First-principles data

crystal  symmetry  system  theory  average volume per atom [Å^3/atom]
Ni2AgAu  P2/m  -  SevenNet-0 (machine-learned potential)  14.6
ordered Cd₀.₆Hg₀.₄S  No. 160  -  r2SCAN  25.6
CrRu₃  No. 221  -  PBEsol  12.9
TiSnO4  I-4m2  -  optB88-vdW  13.3
CuAgB₂S₂Se₂  No. 5  +0.8% biaxial strain in the (010) plane  PBEsol  16.2
SnGe₄Si  No. 156  -  r2SCAN  24.2
VW  No. 227  -0.75% biaxial strain in the (111) plane  HSE06  14.5
La₂NbAsO₈  No. 119  -1% biaxial strain in the (100) plane  MACE-MPA-0 (machine-learned potential)  16.0
CaAs2  P21/m  -  PET-OMat-S (machine-learned potential)  23.2
InGaBi2  I-42d  -  r2SCAN+SOC  35.6
Pd₃In  No. 221  +2% uniaxial strain along [001]  PET-OMAD-S (machine-learned potential)  15.7
Hf3TaP4  P3m1  -  r2SCAN  17.5